DFT results

Compound; Space group; System; Functional; Remark; Result
SrAu2Ga2Sn; P-3m1; -; HSE06; -; density of states within about 0.2 eV of the Fermi level 0.310 states/eV per atom
SrMg2Rh; R3m; -; r²SCAN+SOC; -; "density of states within about 0.2 eV of the Fermi level 0.459 states/eV per atom; mean Fermi velocity 5.307 10⁵ m/s"
TiFe2Al5; I4/mmm; -; r2SCAN; -; "density of states within about 0.2 eV of the Fermi level 0.482 states/eV per atom; spin polarisation near the Fermi level -47.54 %; largest spin moment on one atom 2.474 μB"
Pd5Au2Zn2; C2/m; (010) slab, 6.0 Å film; SG4; -; density of states within about 0.2 eV of the Fermi level 0.627 states/eV per atom
BaMgAg; Pnma; (001) slab, 4.5 Å film; r²SCAN+SOC; -; density of states within about 0.2 eV of the Fermi level 0.863 states/eV per atom
BaAu2SnSb; I-4m2; (100) slab, 9.4 Å film; r²SCAN+D3(BJ)-ATM; -; density of states within about 0.2 eV of the Fermi level 0.462 states/eV per atom
ScGeSe3; Cmc21; atomically thin sheet, 1 layer; LDA (VWN); -; density of states within about 0.2 eV of the Fermi level 0.278 states/eV per atom
VCo2NiSi5; P3m1; -; r2SCAN; -; density of states within about 0.2 eV of the Fermi level 0.228 states/eV per atom
ZrIr2In; I4/mmm; (100) surface, 6.4 Å film; v2-sregTM; -; density of states within about 0.2 eV of the Fermi level 0.836 states/eV per atom
V2CrCo; P4/mmm; -; LDA; -; "density of states within about 0.2 eV of the Fermi level 1.038 states/eV per atom; mean Fermi velocity 2.201 10⁵ m/s; spin polarisation near the Fermi level 31.41 %; largest spin moment on one atom 0.772 μB"
CoAgCu; C2/m; (001) surface, 13.5 Å film; r2SCAN; -; "density of states within about 0.2 eV of the Fermi level 0.502 states/eV per atom; spin polarisation near the Fermi level -50.27 %; largest spin moment on one atom 1.955 μB"
TiCo6Sn6; P6/mmm; (10-11) surface, 12.0 Å film; BEEF-vdW; doubtful; "density of states within about 0.2 eV of the Fermi level 0.955 states/eV per atom; spin polarisation near the Fermi level -18.75 %; largest spin moment on one atom 1.144 μB"
Ni4AgAl5; P4/mmm; (110) surface, 6.1 Å film; r2SCAN; -; density of states within about 0.2 eV of the Fermi level 0.439 states/eV per atom
β-molybdenum monoboride; Cmcm; (100) slab, 9.4 Å film; r²SCAN+SOC; -; density of states within about 0.2 eV of the Fermi level 0.510 states/eV per atom
Hf5TaC6; -; (010)-oriented slab, about 15 Å thick ({110} on the underlying cubic axes), with Ge for the outermost C; PBEsol; -; density of states within about 0.2 eV of the Fermi level 0.311 states/eV per atom
V3Mo3Sb2; R32; -; r²SCAN+SOC; -; density of states within about 0.2 eV of the Fermi level 0.637 states/eV per atom